Computed values

HSE06 run on CdZn3Se3Te(11-20) surface (P3m1), d_slab = 6.2 Å finished: surface energy = 0.2 J/m2